Calculated properties

Ca2SeI2 (space group R-3m); HSE06+D3; calculated direct band gap 4.47 eV; calculated E_g^SOC 3.34 eV; D_calc 4.25 g cm⁻³; formation energy ΔE_cp relative to the most competing phases 15 meV atom⁻¹